First-principles data

## ScNiIn (P-62m)
r²SCAN results
bulk modulus: 106 GPa

## La2Ba2O5 (No. 62)
r2SCAN+rVV10 results
bulk modulus: 73 GPa

## Al19Co6 (No. 12)
r²SCAN results
bulk modulus: 129 GPa

## GaTi3C2 MAX phase
LDA results
bulk modulus: 184 GPa

## SnCo2Dy6 (No. 71)
r2SCAN+rVV10 results
bulk modulus: 58 GPa

## AlCuTa (No. 38)
r²SCAN results
bulk modulus: 184 GPa

## Ni2ZnSbO6 (No. 146)
r²SCAN results
bulk modulus: 186 GPa

## Zn5Cu7 (No. 2)
r²SCAN results
bulk modulus: 138 GPa

## Na6MgO4 (P63mc)
r²SCAN results
bulk modulus: 58 GPa

## ScTi4N5 (Immm)
r²SCAN results
bulk modulus: 277 GPa

## ZrGd2N3 (No. 164)
r²SCAN results
bulk modulus: 192 GPa

## dysprosia (Dy2O3) (No. 206)
r²SCAN results
bulk modulus: 156 GPa
experiment: bulk modulus 150.62 GPa (Mn2O3 type, polycrystal, 298 K, adiabatic, resonance)